compound & case & theory & remark & initial-state O 1s binding-energy shift (relative to its element's mean in the defect-free film) [eV] & initial-state O 1s binding-energy shift (relative to the same atom without the defect) [eV] \\
\hline
amorphous InGaZnO4 of low density (5.53 g/cm³) & O atom (bonded to 1 In, 1 Ga and 2 Zn; 3.33 Å from the defect) at interstitial H (charge -1; as a hydroxyl; nearest metals Ga at 2.6 Å, Ga at 2.7 Å, Zn at 2.8 Å, In at 2.9 Å and In at 3.0 Å) & r²SCAN & not checked against measurements; a learned potential made the glass; metals trap two of the electrons, and in HSE06 such forms are almost never as stable as charge +1; includes a lasting rearrangement of the glass; without the cell's charged background, about 0.2 eV higher per unit of positive charge; with the core hole its sign may differ & -0.34 & -0.34 \\